Compound & Symmetry & Method & Absorptive part of the interband relative permittivity at 0.5 eV & Absorptive part of the interband relative permittivity at 0.75 eV & Absorptive part of the interband relative permittivity at 1 eV & Absorptive part of the interband relative permittivity at 1.25 eV & Absorptive part of the interband relative permittivity at 1.5 eV & Absorptive part of the interband relative permittivity at 2 eV \\
\hline
PtAuBi & F-43m & r²SCAN & 11 & 21 & 36 & 33 & 18 & 16 \\